Computed values

1. Ti2PbBaO6 [Amm2], wavelength: 1064: crystal optics for second-harmonic generation (r²SCAN's bands, shifted to HSE06's gap) walk-off angle ρ for the best phase-matched direction at 1064 nm 2.8 deg, birefringence value (Δn) at λ = 1064 nm 0.118, shortest wavelength generated by phase-matched frequency doubling 432 nm
2. Cd2B5O9At·H2O [P1], wavelength: 1064: crystal optics for second-harmonic generation (r²SCAN's bands, shifted to HSE06's gap) walk-off angle ρ for the best phase-matched direction at 1064 nm 2.2 deg, birefringence value (Δn) at λ = 1064 nm 0.079, shortest wavelength generated by phase-matched frequency doubling 369 nm
3. Si2B3O4N3 [Cm], wavelength: 1064: crystal optics for second-harmonic generation (r²SCAN's bands, shifted to HSE06's gap) walk-off angle ρ for the best phase-matched direction at 1064 nm 4.8 deg, birefringence value (Δn) at λ = 1064 nm 0.246, shortest wavelength generated by phase-matched frequency doubling 225 nm
4. Sc4O7H3F [Cm], wavelength: 1064: crystal optics for second-harmonic generation (r²SCAN's bands, shifted to HSE06's gap) walk-off angle ρ for the best phase-matched direction at 1064 nm 1.4 deg, birefringence value (Δn) at λ = 1064 nm 0.089, shortest wavelength generated by phase-matched frequency doubling 291 nm
5. V3Na2O6F5 [Cc], wavelength: 1064: crystal optics for second-harmonic generation (r²SCAN's bands, shifted to HSE06's gap) walk-off angle ρ for the best phase-matched direction at 1064 nm 10.8 deg, birefringence value (Δn) at λ = 1064 nm 0.338, shortest wavelength generated by phase-matched frequency doubling 350 nm
6. PbMgF4 [Cmc21], wavelength: 1064: crystal optics for second-harmonic generation (r²SCAN+rVV10's bands, shifted to HSE06's gap) walk-off angle ρ for the best phase-matched direction at 1064 nm 1.8 deg, birefringence value (Δn) at λ = 1064 nm 0.059, shortest wavelength generated by phase-matched frequency doubling 318 nm
7. Ti2PbSrO6 [Pmc2_1], wavelength: 1064: crystal optics for second-harmonic generation (r²SCAN's bands, shifted to HSE06's gap) walk-off angle ρ for the best phase-matched direction at 1064 nm 0.5 deg, birefringence value (Δn) at λ = 1064 nm 0.088, shortest wavelength generated by phase-matched frequency doubling 497 nm